DFT results

GGA-PBE run on Al2 As1 Sb1 [P3m1, no. 156] finished: directionally averaged hole effective mass (harmonic mean) = 0.225 mₑ
GGA-PBE run on Al3 Ga2 In1 P6 [P31m, no. 157] finished: directionally averaged hole effective mass (harmonic mean) = 0.304 mₑ, alloy formation enthalpy from the P3m1 parent compounds InAlP2 and GaAlP2 = -4.766 meV per atom
GLLB-SC run on Cd2 Mg1 Se6 Zn3 [P31m, no. 157] finished: directionally averaged hole effective mass (harmonic mean) = 0.382 mₑ
r2SCAN+D4 run on Cd3 S4 Zn1 [Cm, no. 8] finished: directionally averaged hole effective mass (harmonic mean) = 0.428 mₑ
optB88-vdW run on Bi1 S1 Sb1 Te2 [R3m, no. 160] finished: directionally averaged hole effective mass (harmonic mean) = 0.149 mₑ
GGA-PBEsol run on Ga1 In4 P5 [Imm2, no. 44] finished: directionally averaged hole effective mass (harmonic mean) = 0.132 mₑ, shear modulus (VRH average) = 35.35 GPa, isotropic Young's modulus in the Voigt–Reuss–Hill (VRH) scheme = 90.67 GPa
PBE+D3(BJ) run on Ge1 O16 Si6 Sn1 [Fmmm, no. 69] finished: directionally averaged hole effective mass (harmonic mean) = 1.371 mₑ
PBE+D3(BJ) run on S7 Sb8 Se2 Te3 [Pm, no. 6] finished: directionally averaged hole effective mass (harmonic mean) = 0.797 mₑ, alloy formation enthalpy from the Pm parent compounds Sb8Se5S7 and Sb8Te5S7 = 1.161 meV per atom
r²SCAN run on Bi1 S3 Sb1 [Cm, no. 8], isolated sheet, 2 monolayers finished: directionally averaged hole effective mass (harmonic mean) = 2.245 mₑ
GGA-PBEsol run on As1 Nb2 O8 P1 [Pc, no. 7] finished: directionally averaged hole effective mass (harmonic mean) = 2.713 mₑ, alloy formation enthalpy from the Pna21 parent compounds AsNbO4 and PNbO4 = -6.327 meV per atom
PBE+D3 run on F1 I1 Sr1 [P4/nmm, no. 129], isolated sheet, 1L (remark: doubtful) finished: directionally averaged hole effective mass (harmonic mean) = 0.800 mₑ
GGA-PBE run on Li4 N4 Pb1 Sr3 [I-42m, no. 121] finished: directionally averaged hole effective mass (harmonic mean) = 2.302 mₑ, ω_max(Γ) of the simulation cell = 622.5 cm^-1
rev-vdW-DF2 run on Ga3 In1 N6 Y2 [P31m, no. 157] (remark: doubtful) finished: directionally averaged hole effective mass (harmonic mean) = 4.308 mₑ
LDA run on P1 S3 Zn1 [C2/m, no. 12], isolated sheet, 1L finished: directionally averaged hole effective mass (harmonic mean) = 0.466 mₑ
r2SCAN+D3(BJ) run on In2AlAs3 [Pm] finished: directionally averaged hole effective mass (harmonic mean) = 0.126 mₑ
GGA-PBEsol run on Cd1 O4 Zn3 [Cm, no. 8] (remark: doubtful: the gap is so narrow that the bands may be inverted) finished: directionally averaged hole effective mass (harmonic mean) = 0.193 mₑ
PBE+D3(BJ) run on Br1 Mo1 Te4 [P-1, no. 2], isolated sheet, 2 monolayers (remark: doubtful) finished: directionally averaged hole effective mass (harmonic mean) = 0.647 mₑ
revPBE run on Al1 Ga2 In1 O6 [R3, no. 146] (remark: doubtful) finished: directionally averaged hole effective mass (harmonic mean) = 1.504 mₑ
GGA-PBEsol run on K1 O24 P6 Rb1 Sn8 [R3, no. 146] finished: directionally averaged hole effective mass (harmonic mean) = 2.801 mₑ, alloy formation enthalpy from the R3c parent compounds KSn4P3O12 and RbSn4P3O12 = 0.106 meV per atom
r²SCAN run on Al1 Ga5 P3 Sb3 [Cm, no. 8] finished: directionally averaged hole effective mass (harmonic mean) = 0.124 mₑ
LDA run on yttrium trichloride [C2/m, no. 12], isolated sheet, 1L finished: directionally averaged hole effective mass (harmonic mean) = 1.510 mₑ
GGA-PBEsol run on lithium indate [R-3m, no. 166] (remark: doubtful) finished: directionally averaged hole effective mass (harmonic mean) = 1.095 mₑ
r²SCAN run on stannic sulfide [Fdd2, no. 43] finished: directionally averaged hole effective mass (harmonic mean) = 0.682 mₑ
GGA-PBE run on Mg4 N8 Si3 Sn1 [P3m1, no. 156] (remark: doubtful) finished: directionally averaged hole effective mass (harmonic mean) = 0.845 mₑ
LAK run on C2 O6 Ti1 [C222, no. 21] finished: directionally averaged hole effective mass (harmonic mean) = 2.117 mₑ
optB88-vdW run on Hf3 S1 Se5 [R3, no. 146] finished: directionally averaged hole effective mass (harmonic mean) = 0.338 mₑ
GGA-PBE run on Cs2 Na2 O4 Si1 [P-1, no. 2] (remark: doubtful) finished: directionally averaged hole effective mass (harmonic mean) = 7.672 mₑ
GGA-PBEsol run on Br2 I1 Tl3 [P-6m2, no. 187] finished: directionally averaged hole effective mass (harmonic mean) = 0.295 mₑ, shear modulus (VRH average) = 5.72 GPa, isotropic Young's modulus in the Voigt–Reuss–Hill (VRH) scheme = 15.66 GPa, C11 = 21.28 GPa, C12 = 16.41 GPa
PBE+D3 run on Ga1 In3 Se4 [Pm, no. 6], isolated sheet, 1L (remark: doubtful) finished: directionally averaged hole effective mass (harmonic mean) = 6.784 mₑ
rSCAN run on Ru1 Se1 Te1 [Pmn21, no. 31] finished: directionally averaged hole effective mass (harmonic mean) = 0.597 mₑ
vdW-DF run on 3R-WS2 [R3m], sheet, 4 layers finished: directionally averaged hole effective mass (harmonic mean) = 0.804 mₑ
GGA-PBEsol run on Nb5 O15 Ta1 [P1, no. 1] finished: directionally averaged hole effective mass (harmonic mean) = 2.036 mₑ, alloy formation enthalpy from the Cm parent compounds Ta2O5 and Nb2O5 = -1.889 meV per atom